Calculated properties

* NH₂ adsorbed on TiN(100) exposing both N and Ti atoms: optB88-vdW//rev-vdW-DF2 (remark: the same calculation in rev-vdW-DF2 missed its lab check) formation energy w.r.t. NH₃(g) + H₂(g) -0.44 eV
* one Nb atom on unsupported monolayer h-BN with a di-vacancy defect, where the adatom comes to rest: r2SCAN+rVV10 (remark: this method missed its lab check) atom-to-midplane distance of the sheet 1.08 Å
* N2 adsorbed on bare monoclinic HfO2(-111), coverage 0.76 per nm², intact: r2SCAN+rVV10 Q_Bader(adsorbate), net 0.00 e, adsorption-induced change in vacuum level, ΔE_vac -0.18 eV
* RP-phase Sr₂TiO₄, coherent (001) epilayer on SrVO₃ substrate, SG I4/mmm: r2SCAN+rVV10 (remark: not checked against measurements) elastic strain energy relative to the stress-free state 39.5 meV per formula unit, ½(σ11 + σ22) in the film plane (positive when tensile) -4.7 GPa, biaxial strain ε (ε > 0 for tension) -1.49 %